| Compound | Case | Theory | Remark | Result |
|---|---|---|---|---|
| adsorbed NO on clean GaN(10-10) | non-dissociative adsorption, θ = 1.01 nm⁻² | r2SCAN+rVV10 | - | net Bader charge of the adsorbate -0.67 e; VL shift upon adsorption 0.73 eV; absolute Hirshfeld spin moment of the adsorbate 0.84 Bohr magnetons |
| Si2H6/NbSi2(10-12) (Si termination, N(CH3)2 precoverage 3.9 nm⁻²) | cell cross-section 1.53 nm^2 | rev-vdW-DF2 | the layer rearranges into a higher form than its reference, and a lower one may exist; an adsorbed state may be short-lived | net Bader charge of the adsorbate -0.62 e; change in work function due to adsorption 0.27 eV; highest-frequency harmonic mode of the adsorbate 2158 cm^-1 |
| N2H4 on PF3-precovered Rh(111) (3.0 PF3/nm²) | cell cross-section 1.01 nm^2 | rev-vdW-DF2 | - | net Bader charge of the adsorbate 0.34 e; change in work function due to adsorption -0.93 eV; highest-frequency harmonic mode of the adsorbate 3391 cm^-1 |
| NH3 adsorbed on Ru(10-15) precovered with 2.2 tmm per nm² | 1.35 nm² cell, tmm: trimethylenemethane | rev-vdW-DF2 | the layer rearranges into a lower form than its reference; the layer has a lower arrangement that the search missed; the search may have missed a lower arrangement of the layer | net Bader charge of the adsorbate 0.11 e; change in work function due to adsorption -0.36 eV; highest-frequency harmonic mode of the adsorbate 3442 cm^-1 |
| C2H6 adsorbed on bare Ta(110) | coverage 0.81 per nm², intact | r2SCAN+rVV10 | - | net Bader charge of the adsorbate -0.07 e; adsorbate-induced work function change -0.50 eV |
| Ti(OiPr)4 adsorbed on bare MgO(100) | coverage 0.57 per nm², intact | r2SCAN+rVV10 | - | net Bader charge of the adsorbate -0.50 e; VL shift upon adsorption -0.20 eV |
| EtOH adsorbed on 4H-SiC(000-1), with one H on each top C atom | non-dissociative adsorption, θ = 1.02 nm⁻² | r2SCAN+rVV10 | - | net Bader charge of the adsorbate -0.02 e; VL shift upon adsorption 0.22 eV |
| AlMe2(OiPr) adsorbed on α-cristobalite SiO2(101) with 4.9 F per nm² | coverage 0.61 per nm², intact | r2SCAN+rVV10 | - | net Bader charge of the adsorbate 0.09 e; VL shift upon adsorption -0.84 eV |
| CH3CH2O on N(CH3)2-precovered Mo(110) (4.5 N(CH3)2/nm²) | cell cross-section 1.12 nm^2 | rev-vdW-DF2 | the layer rearranges into a higher form than its reference, and a lower one may exist | net Bader charge of the adsorbate -0.66 e; change in work function due to adsorption -0.16 eV; highest-frequency harmonic mode of the adsorbate 3035 cm^-1 |
| Al(CH3)2Cl adsorbed on Al/Co-terminated CoAl(110) precovered with 6.6 Cl per nm² | 0.91 nm² cell | rev-vdW-DF2 | an adsorbed state may be short-lived | net Bader charge of the adsorbate -0.02 e; change in work function due to adsorption -0.27 eV; highest-frequency harmonic mode of the adsorbate 3054 cm^-1 |
| Pt(MeCp)Me3 adsorbed on bare GaAs(110) | coverage 0.74 per nm², intact | r2SCAN+rVV10 | partly dissociated, with a bond stretched by over 18% | net Bader charge of the adsorbate -0.11 e; VL shift upon adsorption -0.60 eV |
| OCHCC(O)O adsorbed on Ir(100) | - | rev-vdW-DF2 | - | net Bader charge of the adsorbate -1.14 e; ΔWF on adsorption, 1.19 nm² per adsorbate 0.19 eV; highest-frequency harmonic mode of the adsorbate 3045 cm^-1 |
| CH* on Si-terminated tetragonal WSi2(112) with F* preadsorbed at 4.8 nm⁻² | cell cross-section 1.24 nm^2 | rev-vdW-DF2 | - | net Bader charge of the adsorbate -1.69 e; change in work function due to adsorption -0.09 eV; highest-frequency harmonic mode of the adsorbate 3018 cm^-1 |
| CH3CHCH adsorbed on Al-terminated NiAl(100) | - | rev-vdW-DF2 | - | net Bader charge of the adsorbate -2.01 e; ΔWF on adsorption, 1.0 nm² per adsorbate -0.13 eV; highest-frequency harmonic mode of the adsorbate 2977 cm^-1 |
| SiMe3(NMe2) adsorbed on fluorinated rutile GeO2(110), with 5.6 terminal F and 5.6 bridging F per nm² | coverage 0.93 per nm², intact | r2SCAN+rVV10 | the gap nearly closes, so it's sensitive to the cell and method | net Bader charge of the adsorbate 0.53 e; VL shift upon adsorption -2.24 eV; absolute Hirshfeld spin moment of the adsorbate 0.51 Bohr magnetons |
| HNMe2 adsorbed on bare monoclinic ZrO2(001) | non-dissociative adsorption, θ = 0.93 nm⁻² | r2SCAN+rVV10 | the surface is metastable, as it has a lower form | net Bader charge of the adsorbate 0.10 e; VL shift upon adsorption -0.93 eV |
| atomic Ti adsorbed on Al-terminated γ-TiAl(110) precovered with 17.5 Al per nm² | cell cross-section 1.37 nm^2 | rev-vdW-DF2 | - | net Bader charge of the adsorbate 0.57 e; change in work function due to adsorption -0.28 eV; highest-frequency harmonic mode of the adsorbate 210 cm^-1 |
| hexafluorobutadiene adsorbed on bare monoclinic HfO2(001) | non-dissociative adsorption, θ = 0.95 nm⁻² | r2SCAN+rVV10 | the surface is metastable, as it has a lower form; at best metastable, as a reacted form is lower in r2SCAN+rVV10; a bond of the surface opens | net Bader charge of the adsorbate -0.16 e; VL shift upon adsorption 0.03 eV |
| EtSH adsorbed on bare tetragonal W2N(001), of the β-Mo2N type | non-dissociative adsorption, θ = 0.68 nm⁻² | r2SCAN+rVV10 | the surface is metastable, as it has a lower form; at best metastable, as a reacted form is lower in r2SCAN+rVV10 | net Bader charge of the adsorbate -0.08 e; adsorbate-induced work function change -0.58 eV |
| Hf(NMe2)4 adsorbed on Pt(111), with a quarter layer of O in fcc hollows (2×2) | non-dissociative adsorption, θ = 0.94 nm⁻² | r2SCAN+rVV10 | partly dissociated, with a bond stretched by over 18%; at best metastable, as a reacted form is lower in r2SCAN+rVV10; a bond of the surface opens | net Bader charge of the adsorbate 0.86 e; adsorbate-induced work function change -1.61 eV |
| (CH3)3SiN(CH3)2 adsorbed on bare Cu(110) | non-dissociative adsorption, θ = 0.93 nm⁻² | r2SCAN+rVV10 | - | net Bader charge of the adsorbate -0.01 e; adsorbate-induced work function change -1.22 eV |
| dicobalt hexacarbonyl tert-butylacetylene adsorbed on Si(100)-(2×1), with one NH2 and one H on each dimer, and every NH2 on the same side of the row | non-dissociative adsorption, θ = 0.42 nm⁻² | r2SCAN+rVV10 | - | net Bader charge of the adsorbate -0.05 e; VL shift upon adsorption 0.09 eV |
| PF2 adsorbed on the Co/Si-terminated CoSi2(110) surface | - | rev-vdW-DF2 | - | net Bader charge of the adsorbate -0.43 e; ΔWF on adsorption, 1.21 nm² per adsorbate 0.12 eV; highest-frequency harmonic mode of the adsorbate 797 cm^-1 |
| SiHCl2 adsorbed on the mixed cobalt/silicon-terminated (100) face of CoSi already covered with 4.3 PF3 species per square nanometer | cell cross-section 1.17 nm^2 | rev-vdW-DF2 | - | net Bader charge of the adsorbate -0.04 e; change in work function due to adsorption 0.12 eV; highest-frequency harmonic mode of the adsorbate 2174 cm^-1 |
| acetylacetone (enol) adsorbed on fluorinated wurtzite ZnO(0001), with 5.6 bridging F per nm² | coverage 0.92 per nm², intact | r2SCAN+rVV10 | the slab has an unscreened polarization field; a bond of the surface opens | net Bader charge of the adsorbate 0.06 e; VL shift upon adsorption -1.12 eV |
| CO2/β-Si3N4(0001) (clean surface) | non-dissociative adsorption, θ = 0.67 nm⁻² | r2SCAN+rVV10 | the surface is metastable, as it has a lower form | net Bader charge of the adsorbate -0.62 e; VL shift upon adsorption -0.01 eV |
| trimethylgallium adsorbed on clean IrO2(110) | non-dissociative adsorption, θ = 0.83 nm⁻² | r2SCAN+rVV10 | distant slab atoms move, so it may depend on the cell's size; the thin slab distorts; at best metastable, as a reacted form is lower in r2SCAN+rVV10 | net Bader charge of the adsorbate 0.39 e; adsorbate-induced work function change -1.27 eV |
| W(NtBu)2(NMe2)2 adsorbed on bare Al(111) | non-dissociative adsorption, θ = 0.69 nm⁻² | r2SCAN+rVV10 | some Bader basins are ill defined | net Bader charge of the adsorbate -0.79 e |
| atomic H adsorbed on Ru/Si-terminated CsCl-type RuSi(110) precovered with 3.1 Cl per nm² | cell cross-section 0.97 nm^2 | rev-vdW-DF2 | - | net Bader charge of the adsorbate -0.15 e; change in work function due to adsorption -0.04 eV; highest-frequency harmonic mode of the adsorbate 1863 cm^-1 |
| CH3CH(CH3)NC(CH2)NCH(CH3)CH3 on Al/Cu-terminated η2-CuAl(001) (axis setting b < c < a) | - | rev-vdW-DF2 | - | net Bader charge of the adsorbate -1.60 e; ΔWF on adsorption, 1.48 nm² per adsorbate -0.55 eV; highest-frequency harmonic mode of the adsorbate 3112 cm^-1 |
| SiH3SiH2SiH2 adsorbed on Si-terminated TaSi2(10-12) precovered with 11.8 Si per nm² | 1.53 nm² cell | rev-vdW-DF2 | - | net Bader charge of the adsorbate 0.12 e; change in work function due to adsorption -0.24 eV; highest-frequency harmonic mode of the adsorbate 2153 cm^-1 |
| SiH3SiHSiH3 adsorbed on silicon-terminated IrSi(011) (lattice axes b < a < c) with a precoverage of 5.1 F per nm² | cell cross-section 1.57 nm^2 | rev-vdW-DF2 | a bond is so stretched that an adsorbate may be little more than its pieces; an adsorbed state may be short-lived | net Bader charge of the adsorbate 1.06 e; change in work function due to adsorption -0.70 eV; highest-frequency harmonic mode of the adsorbate 2193 cm^-1 |